Relaxed structures from a DFT study of the reaction O-Hf(NEtMe)3* + H2O → O-Hf(NEtMe)2(OH)* + HNEtMe (co-reactant's ligand exchange; following O-H* + Hf(NEtMe)4 → O-Hf(NEtMe)3* + HNEtMe; the grafted Hf is bonded to two O and one OH of the surface) on amorphous HfO2 with 6.7 OH per nm²

They can include metastable forms and reference structures, such as a clean host or a free molecule. Learned potentials proposed many of the starting structures, and made any amorphous part.

A slab (C6H30Hf29N2O64), relaxed in r2SCAN+rVV10 with the first 49 atoms held:
131
Lattice="11.0452 0 0 -0.3012 10.8186 0 0 0 30" pbc="T T F"
H 3.936 6.808 6
O 4.147 7.473 6.655
H 0.503 1.544 7.021
H 2.618 3.776 7.005
O 1.034 0.885 7.479
O 1.971 3.436 7.627
H 6.892 8.544 7.691
O 1.544 9.102 7.87
O 9.528 8.735 8.066
Hf 3.057 7.979 8.209
H 4.377 10.627 8.22
O 2.018 6.307 8.3
O 4.565 9.685 8.312
O 6.901 8.257 8.61
Hf -0.088 9.996 8.559
O 10.165 4.413 8.75
Hf 2.333 1.742 8.914
O 4.261 1.958 8.916
Hf 1.026 4.792 8.981
H 6.879 6.044 8.958
O 9.872 0.572 9.287
O 6.962 5.309 9.578
O 7.571 2.533 9.751
Hf 8.725 8.243 9.782
O 1.72 0.124 9.932
Hf 5.617 9.168 10.042
O 1.548 3.061 10.13
Hf 8.717 4.309 10.109
O 3.958 7.954 10.117
Hf 5.618 2.347 10.356
O 9.403 6.454 10.389
O 10.53 9.066 10.431
O 5.564 0.263 10.567
Hf 8.797 1.012 10.78
O 7.66 9.826 10.836
O 0.983 5.385 10.872
O 5.046 4.194 10.951
O 6.887 7.56 10.973
O 9.74 2.813 11.216
Hf 6.206 5.764 11.69
O 1.466 8.172 11.661
Hf 0.733 10.249 11.7
Hf -0.152 6.857 11.828
Hf 0.517 3.438 11.92
O 7.726 4.499 11.956
O 4.279 2.079 12.061
O 6.846 1.814 12.203
Hf 3.387 7.977 12.179
O 5.192 9.052 12.168
O 9.969 0.162 12.248
O 0.99 1.491 12.348
O 4.169 6.123 12.341
O 2.787 10.196 12.544
Hf 5.15 0.3 12.626
O 10.285 5.045 12.59
Hf 7.378 8.703 12.748
Hf 4.019 3.961 12.837
O 9.412 8.087 12.8
O 2.05 3.988 13.23
O 6.741 6.9 13.474
O 6.682 10.463 13.499
Hf 7.479 3.148 13.58
O 5.8 4.301 13.598
O 0.44 9.899 13.722
O 0.401 6.861 13.93
Hf 10.755 1.058 13.972
O 8.834 1.712 14.223
O 10.949 3.145 14.209
O 3.009 8.155 14.246
O 4.453 0.126 14.525
Hf 10.235 5.126 14.563
Hf 10.143 8.615 14.749
O 8.308 4.711 14.778
O 7.955 8.778 14.831
Hf 2.252 10.101 14.751
O 3.859 2.84 14.88
H 5.869 4.838 14.995
O 1.544 1.183 15.062
O 6.551 1.924 15.07
O 3.347 5.458 15.126
Hf 7.887 0.154 15.153
Hf 1.841 3.202 15.195
Hf 7.431 6.707 15.376
Hf 1.903 6.86 15.353
O 9.615 10.531 15.386
O 9.484 6.841 15.643
O 0.782 5.032 15.823
O 5.978 5.276 15.908
O 0.997 8.663 15.869
Hf 4.862 1.455 15.98
O 6.476 0.009 16.692
H 9.25 3.334 16.669
O 3.099 10.799 16.691
Hf 4.177 4.87 16.854
O 6.636 7.694 16.912
H 9.395 1.606 16.968
H 6.031 9.926 17.027
O 2.588 3.599 17.107
H 2.773 0.071 17.414
C 9.619 2.6 17.395
O 5.177 3.02 17.435
O 2.444 6.316 17.395
H 0.403 0.637 17.504
N 0.02 2.723 17.538
H 6.034 7.232 17.519
H 6.121 3.178 17.561
H 10.003 6.385 17.61
Hf 0.935 4.569 18.02
C 0.579 1.515 18.142
H 2.732 6.865 18.135
O 10.465 5.784 18.204
H 1.657 1.641 18.274
O 4.807 5.97 18.418
H 7.782 2.493 18.553
C 8.834 2.758 18.697
H 0.16 1.304 19.134
H 8.899 3.786 19.058
H 5.432 5.669 19.08
H 9.215 2.093 19.474
H 3.151 3.048 19.576
N 1.635 4.458 19.935
C 2.773 3.677 20.384
H 1.95 7.201 20.44
H 3.61 4.304 20.722
H 0.084 5.617 20.715
C 1.089 5.296 21.001
H 2.496 3.023 21.223
C 1.929 6.534 21.307
H 2.958 6.276 21.56
H 0.983 4.692 21.915
H 1.507 7.091 22.146

A slab (C6H30Hf29N2O64), relaxed in r2SCAN+rVV10 with the first 49 atoms held:
131
Lattice="11.0452 0 0 -0.3012 10.8186 0 0 0 30" pbc="T T F"
H 3.936 6.808 6
O 4.147 7.473 6.655
H 0.503 1.544 7.021
H 2.618 3.776 7.005
O 1.034 0.885 7.479
O 1.971 3.436 7.627
H 6.892 8.544 7.691
O 1.544 9.102 7.87
O 9.528 8.735 8.066
Hf 3.057 7.979 8.209
H 4.377 10.627 8.22
O 2.018 6.307 8.3
O 4.565 9.685 8.312
O 6.901 8.257 8.61
Hf -0.088 9.996 8.559
O 10.165 4.413 8.75
Hf 2.333 1.742 8.914
O 4.261 1.958 8.916
Hf 1.026 4.792 8.981
H 6.879 6.044 8.958
O 9.872 0.572 9.287
O 6.962 5.309 9.578
O 7.571 2.533 9.751
Hf 8.725 8.243 9.782
O 1.72 0.124 9.932
Hf 5.617 9.168 10.042
O 1.548 3.061 10.13
Hf 8.717 4.309 10.109
O 3.958 7.954 10.117
Hf 5.618 2.347 10.356
O 9.403 6.454 10.389
O 10.53 9.066 10.431
O 5.564 0.263 10.567
Hf 8.797 1.012 10.78
O 7.66 9.826 10.836
O 0.983 5.385 10.872
O 5.046 4.194 10.951
O 6.887 7.56 10.973
O 9.74 2.813 11.216
Hf 6.206 5.764 11.69
O 1.466 8.172 11.661
Hf 0.733 10.249 11.7
Hf -0.152 6.857 11.828
Hf 0.517 3.438 11.92
O 7.726 4.499 11.956
O 4.279 2.079 12.061
O 6.846 1.814 12.203
Hf 3.387 7.977 12.179
O 5.192 9.052 12.168
O 9.97 0.158 12.245
O 0.988 1.491 12.347
O 4.165 6.121 12.341
O 2.788 10.198 12.541
Hf 5.148 0.3 12.624
O 10.288 5.045 12.588
Hf 7.377 8.702 12.747
Hf 4.011 3.96 12.844
O 9.412 8.085 12.8
O 2.044 3.98 13.252
O 6.74 6.899 13.474
O 6.678 10.461 13.5
Hf 7.48 3.148 13.577
O 5.797 4.294 13.601
O 0.44 9.897 13.72
O 0.405 6.865 13.927
Hf 10.753 1.055 13.968
O 8.83 1.705 14.212
O 10.941 3.142 14.216
O 3.009 8.165 14.242
O 4.45 0.142 14.522
Hf 10.244 5.126 14.561
Hf 10.147 8.615 14.748
Hf 2.255 10.104 14.747
O 8.315 4.715 14.766
O 7.957 8.777 14.829
O 3.849 2.854 14.908
H 5.891 4.826 14.998
O 1.543 1.172 15.059
O 6.556 1.926 15.075
O 3.379 5.503 15.136
Hf 7.887 0.152 15.15
Hf 1.818 3.185 15.234
Hf 7.439 6.706 15.373
Hf 1.908 6.867 15.353
O 9.615 10.53 15.384
O 9.49 6.84 15.645
O 0.796 5.046 15.818
O 6.007 5.262 15.911
O 1 8.667 15.869
Hf 4.866 1.461 15.984
H 9.333 3.343 16.552
O 6.48 0.008 16.693
O 3.11 10.795 16.69
Hf 4.197 4.878 16.845
H 9.483 1.621 16.869
O 6.644 7.689 16.911
H 6.034 9.925 17.028
O 2.609 3.629 17.126
C 9.706 2.619 17.284
H 2.793 0.045 17.423
N 0.112 2.742 17.415
O 5.19 3.023 17.44
O 2.431 6.324 17.414
H 0.451 0.649 17.495
H 6.046 7.227 17.522
H 6.136 3.181 17.554
H 9.992 6.367 17.58
Hf 0.965 4.614 18.026
C 0.649 1.555 18.086
H 2.736 6.886 18.136
H 1.728 1.667 18.21
O 10.461 5.788 18.191
H 7.866 2.525 18.428
O 4.808 5.978 18.417
C 8.918 2.788 18.582
H 8.978 3.818 18.939
H 0.228 1.407 19.088
H 5.432 5.676 19.08
H 9.287 2.124 19.365
H 3.223 3.163 19.565
N 1.564 4.391 19.963
C 2.686 3.587 20.416
H 0.198 5.809 20.642
H 3.399 4.195 20.993
H 2.375 2.753 21.057
C 0.903 5.088 21.064
H 10.449 3.584 21.47
H 1.65 5.666 21.633
C 0.15 4.165 22.018
H 0.819 3.468 22.525
H 10.682 4.747 22.786

A slab (C6H30Hf29N2O64), relaxed in r2SCAN+rVV10 with the first 49 atoms held:
131
Lattice="11.0452 0 0 -0.3012 10.8186 0 0 0 30" pbc="T T F"
H 3.936 6.808 6
O 4.147 7.473 6.655
H 0.503 1.544 7.021
H 2.618 3.776 7.005
O 1.034 0.885 7.479
O 1.971 3.436 7.627
H 6.892 8.544 7.691
O 1.544 9.102 7.87
O 9.528 8.735 8.066
Hf 3.057 7.979 8.209
H 4.377 10.627 8.22
O 2.018 6.307 8.3
O 4.565 9.685 8.312
O 6.901 8.257 8.61
Hf -0.088 9.996 8.559
O 10.165 4.413 8.75
Hf 2.333 1.742 8.914
O 4.261 1.958 8.916
Hf 1.026 4.792 8.981
H 6.879 6.044 8.958
O 9.872 0.572 9.287
O 6.962 5.309 9.578
O 7.571 2.533 9.751
Hf 8.725 8.243 9.782
O 1.72 0.124 9.932
Hf 5.617 9.168 10.042
O 1.548 3.061 10.13
Hf 8.717 4.309 10.109
O 3.958 7.954 10.117
Hf 5.618 2.347 10.356
O 9.403 6.454 10.389
O 10.53 9.066 10.431
O 5.564 0.263 10.567
Hf 8.797 1.012 10.78
O 7.66 9.826 10.836
O 0.983 5.385 10.872
O 5.046 4.194 10.951
O 6.887 7.56 10.973
O 9.74 2.813 11.216
Hf 6.206 5.764 11.69
O 1.466 8.172 11.661
Hf 0.733 10.249 11.7
Hf -0.152 6.857 11.828
Hf 0.517 3.438 11.92
O 7.726 4.499 11.956
O 4.279 2.079 12.061
O 6.846 1.814 12.203
Hf 3.387 7.977 12.179
O 5.192 9.052 12.168
O 9.97 0.164 12.249
O 0.992 1.492 12.35
O 4.17 6.125 12.34
O 2.786 10.195 12.546
Hf 5.151 0.3 12.627
O 10.285 5.045 12.591
Hf 7.379 8.703 12.748
Hf 4.023 3.961 12.833
O 9.413 8.089 12.801
O 2.054 3.994 13.217
O 6.742 6.901 13.475
O 6.683 10.464 13.496
Hf 7.478 3.149 13.581
O 5.802 4.305 13.596
O 0.439 9.902 13.724
O 0.4 6.859 13.931
Hf 10.758 1.06 13.975
O 8.836 1.716 14.227
O 10.955 3.147 14.211
O 3.008 8.15 14.248
O 4.455 0.116 14.528
Hf 10.233 5.127 14.566
O 8.306 4.71 14.785
Hf 10.142 8.617 14.751
O 7.953 8.778 14.833
Hf 2.251 10.1 14.754
O 3.866 2.831 14.865
H 5.853 4.848 14.992
O 1.546 1.191 15.065
O 6.548 1.921 15.066
O 3.328 5.429 15.125
Hf 7.886 0.155 15.151
Hf 1.856 3.216 15.177
Hf 7.43 6.707 15.38
Hf 1.902 6.857 15.353
O 9.613 10.533 15.389
O 9.483 6.841 15.64
O 0.775 5.028 15.831
O 5.96 5.286 15.904
O 0.996 8.661 15.868
Hf 4.859 1.453 15.977
O 6.476 0.01 16.691
O 3.094 10.801 16.692
H 9.199 3.464 16.797
Hf 4.17 4.866 16.865
O 6.651 7.686 16.927
H 9.304 1.704 16.959
H 6.032 9.929 17.03
O 2.581 3.582 17.097
H 2.764 0.085 17.411
C 9.572 2.661 17.438
O 5.17 3.014 17.44
O 2.459 6.322 17.386
H 0.29 0.666 17.52
H 6.057 7.219 17.539
N -0.036 2.743 17.623
H 6.112 3.158 17.593
H 10.018 6.413 17.661
Hf 0.933 4.559 18.028
H 2.742 6.872 18.126
C 0.5 1.508 18.199
H 1.589 1.621 18.246
O 10.5 5.813 18.237
H 9.01 2.709 18.383
O 4.81 5.963 18.426
H 5.388 5.661 19.129
H 3.118 2.934 19.519
H 9.955 0.955 19.584
C -0.022 1.178 19.594
N 1.729 4.459 19.907
H 0.489 0.298 19.992
H 0.15 2.017 20.272
C 2.767 3.549 20.35
H 0.737 6.199 20.483
H 3.636 4.099 20.745
C 1.355 5.42 20.941
H 2.428 2.869 21.143
H 2.262 5.914 21.325
H 10.704 4.349 21.743
C 0.58 4.81 22.105
H 1.163 4.048 22.625
H 0.316 5.579 22.834

A slab (C6H30Hf29N2O64), relaxed in r2SCAN+rVV10 with the first 49 atoms held:
131
Lattice="11.0452 0 0 -0.3012 10.8186 0 0 0 30" pbc="T T F"
H 3.936 6.808 6
O 4.146 7.474 6.655
H 0.503 1.544 7.021
H 2.618 3.776 7.006
O 1.034 0.885 7.479
O 1.971 3.436 7.627
H 6.892 8.544 7.691
O 1.544 9.102 7.87
O 9.528 8.735 8.066
Hf 3.057 7.979 8.209
H 4.377 10.627 8.22
O 2.018 6.307 8.3
O 4.565 9.685 8.312
O 6.901 8.256 8.61
Hf -0.088 9.996 8.558
O 10.165 4.413 8.75
Hf 2.333 1.742 8.914
O 4.261 1.958 8.916
Hf 1.026 4.792 8.981
H 6.879 6.044 8.958
O 9.872 0.572 9.287
O 6.962 5.309 9.578
O 7.57 2.533 9.751
Hf 8.725 8.243 9.782
O 1.72 0.124 9.932
Hf 5.617 9.168 10.042
O 1.548 3.061 10.13
Hf 8.717 4.309 10.109
O 3.958 7.954 10.117
Hf 5.618 2.347 10.356
O 9.403 6.454 10.39
O 10.53 9.066 10.431
O 5.564 0.263 10.567
Hf 8.797 1.012 10.78
O 7.66 9.826 10.836
O 0.983 5.385 10.872
O 5.046 4.194 10.951
O 6.887 7.56 10.973
O 9.74 2.813 11.216
Hf 6.206 5.764 11.69
O 1.466 8.172 11.661
Hf 0.732 10.249 11.7
Hf -0.152 6.857 11.828
Hf 0.517 3.438 11.92
O 7.726 4.499 11.956
O 4.279 2.08 12.061
O 6.846 1.814 12.203
Hf 3.387 7.977 12.179
O 5.192 9.052 12.168
O 9.969 0.165 12.238
O 0.987 1.496 12.341
O 4.153 6.105 12.342
O 2.796 10.194 12.522
Hf 5.146 0.296 12.626
O 10.297 5.036 12.572
Hf 7.372 8.697 12.743
Hf 3.988 3.974 12.776
O 9.398 8.083 12.779
O 2.073 3.927 13.337
O 6.722 6.884 13.465
O 6.672 10.458 13.487
Hf 7.462 3.129 13.598
O 5.734 4.231 13.624
O 0.433 9.906 13.7
O 0.389 6.874 13.923
Hf 10.761 1.068 13.964
O 8.828 1.708 14.194
O 10.938 3.143 14.246
O 2.979 8.167 14.235
O 4.418 0.179 14.514
Hf 10.24 5.126 14.544
O 8.313 4.712 14.718
Hf 10.141 8.614 14.729
Hf 2.24 10.094 14.733
O 7.945 8.772 14.817
H 5.945 4.789 14.997
Hf 7.898 0.14 15.133
O 1.541 1.165 15.074
O 6.558 1.883 15.098
O 3.845 2.879 15.302
Hf 1.756 3.171 15.419
O 3.393 5.598 15.368
Hf 7.432 6.697 15.363
Hf 1.879 6.872 15.406
O 9.61 10.53 15.357
O 9.469 6.841 15.626
O 0.761 5.065 15.815
O 0.949 8.715 15.846
O 6.098 5.189 15.92
Hf 4.92 1.33 16.076
H 9.364 3.426 16.593
O 3.115 10.689 16.696
O 6.217 10.698 16.687
H 9.504 1.686 16.85
Hf 4.325 4.62 16.815
O 6.597 7.675 16.888
H 6.118 9.765 16.961
H 0.587 0.007 17.139
C 9.8 2.668 17.248
N 0.205 2.8 17.346
O 2.513 3.872 17.296
O 1.86 6.72 17.538
H 6.009 7.189 17.489
H 2.531 10.686 17.46
O 5.148 2.743 17.642
H 9.682 6.279 17.55
H 1.443 7.506 17.909
C 0.334 0.363 18.135
Hf 0.851 4.824 18.079
H 9.314 2.778 18.23
O 10.157 5.714 18.168
H 10.313 0.184 18.284
C 0.713 1.824 18.344
H 5.837 2.777 18.309
O 4.652 5.849 18.314
H 1.803 1.916 18.361
H 3.999 6.309 18.845
H 0.557 10.57 18.877
H 0.371 2.118 19.35
H 3.007 3.462 19.79
N 1.293 4.643 20.066
C 2.432 3.918 20.599
H 10.567 5.543 20.694
H 1.289 7.264 20.983
C 0.489 5.26 21.118
H 3.119 4.562 21.162
H 2.107 3.115 21.279
C 1.133 6.495 21.743
H 0.289 4.516 21.905
H 2.098 6.266 22.197
H 0.491 6.912 22.522

A slab (C6H30Hf29N2O64), relaxed in r2SCAN+rVV10 with the first 49 atoms held:
131
Lattice="11.0452 0 0 -0.3012 10.8186 0 0 0 30" pbc="T T F"
H 3.936 6.808 6
O 4.146 7.474 6.655
H 0.503 1.544 7.021
H 2.618 3.776 7.006
O 1.034 0.885 7.479
O 1.971 3.436 7.627
H 6.892 8.544 7.691
O 1.544 9.102 7.87
O 9.528 8.735 8.066
Hf 3.057 7.979 8.209
H 4.377 10.627 8.22
O 2.018 6.307 8.3
O 4.565 9.685 8.312
O 6.901 8.256 8.61
Hf -0.088 9.996 8.558
O 10.165 4.413 8.75
Hf 2.333 1.742 8.914
O 4.261 1.958 8.916
Hf 1.026 4.792 8.981
H 6.879 6.044 8.958
O 9.872 0.572 9.287
O 6.962 5.309 9.578
O 7.57 2.533 9.751
Hf 8.725 8.243 9.782
O 1.72 0.124 9.932
Hf 5.617 9.168 10.042
O 1.548 3.061 10.13
Hf 8.717 4.309 10.109
O 3.958 7.954 10.117
Hf 5.618 2.347 10.356
O 9.403 6.454 10.39
O 10.53 9.066 10.431
O 5.564 0.263 10.567
Hf 8.797 1.012 10.78
O 7.66 9.826 10.836
O 0.983 5.385 10.872
O 5.046 4.194 10.951
O 6.887 7.56 10.973
O 9.74 2.813 11.216
Hf 6.206 5.764 11.69
O 1.466 8.172 11.661
Hf 0.732 10.249 11.7
Hf -0.152 6.857 11.828
Hf 0.517 3.438 11.92
O 7.726 4.499 11.956
O 4.279 2.08 12.061
O 6.846 1.814 12.203
Hf 3.387 7.977 12.179
O 5.192 9.052 12.168
O 9.954 0.168 12.27
O 0.984 1.478 12.341
O 4.172 6.117 12.322
O 2.796 10.184 12.546
Hf 5.153 0.299 12.629
O 10.317 5.033 12.655
Hf 7.386 8.708 12.74
Hf 4.047 4.004 12.775
O 9.415 8.093 12.786
O 2.105 3.894 13.127
O 6.708 6.913 13.465
O 6.699 10.472 13.48
Hf 7.471 3.139 13.597
O 5.781 4.271 13.623
O 0.457 9.904 13.726
O 0.397 6.861 13.945
Hf 10.797 1.063 13.993
O 3.079 8.132 14.233
O 8.88 1.756 14.263
O -0.015 3.146 14.251
O 4.457 0.132 14.529
O 8.2 4.772 14.712
Hf 10.18 5.101 14.681
Hf 10.169 8.584 14.741
O 7.957 8.776 14.819
Hf 2.264 10.091 14.757
H 5.778 4.892 15.007
O 3.238 5.195 14.999
Hf 7.932 0.139 15.129
O 1.612 1.206 15.054
O 6.598 1.877 15.117
Hf 1.942 3.272 15.094
O 3.947 2.818 15.187
Hf 1.988 6.83 15.32
Hf 7.4 6.712 15.359
O 9.646 10.524 15.396
O 9.444 6.851 15.629
O 1.024 8.624 15.846
O 0.812 5.111 15.86
O 5.857 5.334 15.92
Hf 4.956 1.31 16.08
O 3.141 10.658 16.701
O 6.264 10.685 16.688
O 9.796 4.155 16.781
Hf 4.123 4.641 16.831
H 8.963 3.696 16.912
O 6.629 7.734 16.922
H 6.175 9.745 16.948
O 2.285 3.58 17.165
O 2.925 6.487 17.176
H 6.059 7.244 17.524
H 2.564 10.652 17.469
O 4.991 2.769 17.588
Hf 0.51 4.259 17.831
H 2.409 6.526 18.002
H 10.322 6.848 18.042
H 1.852 1.48 18.273
H 0.375 0.523 18.423
H 1.132 8.477 18.413
H 5.285 2.922 18.49
O 4.744 5.158 18.665
C 0.975 1.314 18.904
N 0.234 2.561 18.924
C 10.802 6.914 19.029
H 9.357 1.683 19.14
H 4.505 5.957 19.135
H 10.645 9.065 19.051
N 0.709 5.809 19.16
C 0.371 8.301 19.178
H 9.445 3.412 19.518
C 9.993 2.463 19.59
H 9.997 6.8 19.773
H 0.811 8.437 20.167
H 1.786 10.79 20.188
C 1.432 0.841 20.282
H 1.899 4.784 20.547
C 1.302 5.696 20.482
H 10.084 2.242 20.66
H 1.964 6.539 20.72
H 1.983 1.635 20.79
H 0.593 0.544 20.914
H 0.532 5.653 21.268

A slab (C6H30Hf29N2O64), relaxed in r2SCAN+rVV10 with the first 49 atoms held:
131
Lattice="11.0452 0 0 -0.3012 10.8186 0 0 0 30" pbc="T T F"
H 3.936 6.808 6
O 4.147 7.473 6.655
H 0.503 1.544 7.021
H 2.618 3.776 7.005
O 1.034 0.885 7.479
O 1.971 3.436 7.627
H 6.892 8.544 7.691
O 1.544 9.102 7.87
O 9.528 8.735 8.066
Hf 3.057 7.979 8.209
H 4.377 10.627 8.22
O 2.018 6.307 8.3
O 4.565 9.685 8.312
O 6.901 8.257 8.61
Hf -0.088 9.996 8.559
O 10.165 4.413 8.75
Hf 2.333 1.742 8.914
O 4.261 1.958 8.916
Hf 1.026 4.792 8.981
H 6.879 6.044 8.958
O 9.872 0.572 9.287
O 6.962 5.309 9.578
O 7.571 2.533 9.751
Hf 8.725 8.243 9.782
O 1.72 0.124 9.932
Hf 5.617 9.168 10.042
O 1.548 3.061 10.13
Hf 8.717 4.309 10.109
O 3.958 7.954 10.117
Hf 5.618 2.347 10.356
O 9.403 6.454 10.389
O 10.53 9.066 10.431
O 5.564 0.263 10.567
Hf 8.797 1.012 10.78
O 7.66 9.826 10.836
O 0.983 5.385 10.872
O 5.046 4.194 10.951
O 6.887 7.56 10.973
O 9.74 2.813 11.216
Hf 6.206 5.764 11.69
O 1.466 8.172 11.661
Hf 0.733 10.249 11.7
Hf -0.152 6.857 11.828
Hf 0.517 3.438 11.92
O 7.726 4.499 11.956
O 4.279 2.079 12.061
O 6.846 1.814 12.203
Hf 3.387 7.977 12.179
O 5.192 9.052 12.168
O 9.973 0.177 12.255
O 4.177 6.136 12.348
O 1.006 1.5 12.362
Hf 5.151 0.301 12.634
O 10.277 5.047 12.607
O 2.779 10.194 12.558
Hf 7.381 8.705 12.748
Hf 4.04 3.95 12.811
O 9.423 8.099 12.795
O 2.067 4.084 13.165
O 6.748 6.906 13.482
O 6.688 10.473 13.485
Hf 7.455 3.159 13.593
O 5.798 4.334 13.601
O 0.433 9.906 13.729
O 0.401 6.833 13.942
Hf 10.758 1.065 13.987
O -0.058 3.154 14.205
O 8.84 1.738 14.268
O 3.015 8.133 14.254
O 4.465 0.073 14.542
Hf 10.196 5.118 14.591
O 3.868 2.761 14.716
O 8.281 4.682 14.83
Hf 10.123 8.618 14.752
O 7.958 8.798 14.816
Hf 2.241 10.104 14.762
O 6.527 1.923 15.05
O 1.537 1.204 15.083
Hf 1.919 3.25 15.086
H 5.729 4.894 15.111
Hf 7.878 0.155 15.15
O 3.26 5.344 15.266
Hf 1.9 6.852 15.323
Hf 7.389 6.708 15.401
O 9.611 10.543 15.412
O 9.45 6.841 15.595
Hf 4.831 1.476 15.949
O 0.692 4.977 15.933
O 1.004 8.658 15.866
O 5.857 5.352 15.991
O 3.375 0.017 16.703
O 6.466 0.032 16.684
O 6.658 7.796 16.889
O 2.541 3.465 16.997
H 6.03 9.939 17.002
Hf 4.082 4.902 17.099
H 2.727 0.195 17.391
O 5.149 3.053 17.412
O 2.314 6.399 17.395
H 6.092 3.245 17.502
H 6.068 7.323 17.514
H 8.472 4.495 17.889
H -0.002 2 18.007
Hf 0.991 4.564 18.024
H 2.505 7.06 18.067
O -0.05 2.933 18.213
H 0.289 7.749 18.164
O 4.975 6.228 18.322
H 7.951 6.129 18.367
H 9.596 7.624 18.358
C 8.283 5.158 18.74
C 10.556 7.311 18.791
N 10.681 5.868 18.861
H 3.103 2.49 19.086
H 4.754 6.371 19.243
N 2.734 4.542 19.348
H 7.456 4.743 19.324
C 9.547 5.283 19.588
H 10.621 7.763 19.794
C 3.117 3.23 19.884
H 9.822 4.289 19.952
H 2.689 6.546 19.961
H 4.137 3.258 20.295
C 2.852 5.552 20.398
H 9.335 5.895 20.478
H 2.449 2.881 20.681
H 3.882 5.549 20.8
H 0.856 5.418 21.214
C 1.887 5.407 21.573
H 2.057 4.483 22.125
H 2.016 6.237 22.271
